* Si: the Si(001) surface with 3 O and 3 H added, structure c5b057: PBEsol energy difference ΔE with respect to the starting configuration -2.70 eV